Simulation summary

Within r2SCAN, Cs<sub>5</sub>FH<sub>4</sub> in No. 12 is found to have a computed min. direct gap of 3.021 eV.